Calculated properties

An O atom (neighbours Ga at 2.00 Å (which has 5 O), In at 2.03 Å (5 O), In at 2.22 Å (6 O); 2.71 Å from the defect) at an O vacancy (charge 0; the missing O was bonded to 2 In and 1 Ga; nearest metals In at 1.7 Å, Ga at 1.9 Å, In at 2.4 Å, In at 3.4 Å and In at 3.4 Å) in amorphous ternary oxide containing indium and gallium in a mole ratio of 2 to 1 was studied in r2SCAN ΔSCF (remark: not checked against measurements; a learned potential made the glass; it may ionize in a larger cell), where its O 1s BE shift vs. mean O BE of the defect-free film equals -0.48 eV.

An ordered monolayer of the amine C12H27N (R-NH2 → RNH2*, R = dodecyl) on pristine RuAl(110) was studied in optB88-vdW on rev-vdW-DF2 geometries (remark: not checked against measurements; r2SCAN+rVV10's magnetism here may be an artefact; a small difference, which magnifies errors), where its grafting energy per additional molecule between grafting densities of 3.19 and 3.99 nm⁻² (negative = favourable) equals -2.2 eV and its grafting energy per additional molecule between grafting densities of 3.99 and 5.32 nm⁻² (negative = favourable) equals -1.9 eV.

polar orthorhombic (Pca21) HfO2 with Nd on 6.25% of the cation sites and compensating vacancies on 1.56% of the O sites ((111) film at 0% biaxial strain, one quasi-random Hf30Nd2O63 cell, uniform polarization reversal through the tetragonal structure) was studied in DFT (PBEsol) (remark: not checked against measurements; the tetragonal structure is distorted), where its energy barrier for polarization reversal equals 60.5 meV per formula unit, its energy of the switched state referenced to the as-built state, dopants staying on the same sites equals 31.5 meV per formula unit and its spontaneous polarisation along c, taken as half the switched charge equals 48.8 μC cm⁻².

gaseous PO2(OH) (name: hydroxodioxophosphorus) was studied in binary-encounter-Bethe (BEB) theory on G0W0 levels//ωB97X-D3(BJ) (remark: not checked against measurements), where its electron ionization (EI) cross-section peak energy equals 94 eV.

substitutionally Br-doped w-CdS (P6₃mc), Br_S at 2.78% site fraction of the S sublattice, 5.5×10²⁰ cm⁻³ (periodic array of neutral dopants, at the undoped r2SCAN+rVV10 lattice, no spin-orbit coupling) was studied in HSE06 on r2SCAN geometries (remark: this method missed its lab check), where its Fermi level relative to the valence band maximum equals 3.106 eV, its blue shift of the absorption edge equals 1.043 eV, its electron effective mass from the plasma frequency equals 0.356 m₀ and its Drude plasma frequency equals 1.47 eV.

Within RPBE//r2SCAN+rVV10, the reaction O-H* + O-SiMe2(NMe2)* → (O)2SiMe2* + HNMe2 (later ligand exchange; following O-H* + SiMe2(NMe2)2 → O-SiMe2(NMe2)* + HNMe2; the grafted Si is bonded to one O of the surface) on amorphous InGaZnO4 with 6.9 OH per nm² (1.16 nm² cell) (remark: r2SCAN+rVV10 missed its lab check on barriers; a higher saddle may lie on the way; may be largely strain; one patch of a glass that a learned potential made; other bonds change too; the path ends above the lowest product, and the step's own rise may be far lower; the saddle covers only part of the step) is found to have an E_a,overall incl. desorption (largest energy increase from any state to a later one) of 1.48 eV.

the first saddle point on the aqueous acid-hydrolysis path with H3O⁺ for Si-O bond cleavage in the SiGe model cluster SiH(GeH3)2-OH (3 further explicit waters, etchant at 1 mol/L, associative path; at this point: Si-O forms and H transfer) was studied in B3LYP-D4/C-PCM, where its distance between the central Si and the leaving O equals 1.808 Å, its imaginary frequency magnitude equals 449 1/cm, its interatomic distance r(Si-O) for the developing bond equals 2.378 Å and its angle of the bond being formed to the leaving-group bond equals 168 °.

the short-circuited IrO2(100)/Pca2_1-Hf0.5Zr0.5O2(001)/IrO2(100) heterostructure with each electrode terminated by its O plane (8 cation planes thick, ordered alloy, rutile IrO2 strained to fit the film, abrupt single-domain model, polarization counted from cubic fluorite, with 1/2 O removed for each outermost cation at its top interface, polarized toward the top interface) was studied in TASK on r2SCAN+rVV10 geometries (remark: not checked against measurements; an electrode reconstructed; the film became distorted at an interface), where its out-of-plane electric field E_film (negative if opposed to the polarization P) equals -11.5 MV/cm.